Zn2SnGeP4 (space group I-4) by r2SCAN -> bulk elastic modulus 79 GPa
Au2InGa2 (space group P63/mmc), neutral point defect V(Ga) by r2SCAN -> change in total supercell magnetisation on introducing a vacancy 0.00 μ_B
Ca5Cu2N4 (space group P4/ncc) by HSE06 -> theoretical Eg^dir 1.21 eV
Bi3SbTe6 (space group R-3m) by r2SCAN+rVV10 -> ΔE for the lowest-energy site swap of two unlike atoms -0.01 eV
(0001) Sc4SeS2 surface (space group R-3m) by r2SCAN (remark: on (0001), next to Sc) -> ΔE‡_diss(NH3*, r²SCAN) 0.67 eV, transition-state energy ETS for dissociative adsorption of NH3 (r²SCAN) -0.39 eV, dissociative chemisorption energy of NH3 with fragments on neighbouring sites at the r²SCAN level -2.57 eV
Zr3Ru (space group P4/mmm) by r2SCAN -> magnetic moment per atom 0.00 μB per atom
Lu7Ru2S2 (space group Imm2) by r2SCAN -> shear modulus 39 GPa, tensile modulus 102 GPa
cubic CsSnBr3 by r2SCAN+rVV10 -> bulk elastic modulus 24 GPa